[r²SCAN+rVV10] Cs2SrCaBr6 [Fm-3m]: average Bader volume of Cs = 43.7 Å3, average Bader volume of Sr = 18.3 Å3, average Bader volume of Ca = 13.1 Å3, average Bader volume of Br = 44.1 Å3
[r²SCAN+rVV10] Na2Li3TlI6 [C2/m]: average Bader volume of Na = 10.4 Å3, average Bader volume of Li = 4.4 Å3, average Bader volume of Tl = 30.8 Å3, average Bader volume of I = 51.9 Å3